Simulation summary

BCl3 on clean Ir(111), non-dissociative adsorption, θ = 0.98 nm⁻² by rev-vdW-DF2 (remark: at best metastable, as a reacted form is lower in r2SCAN+rVV10) → shortest B(adsorbate)-Ir(surface) bond length 2.13 Å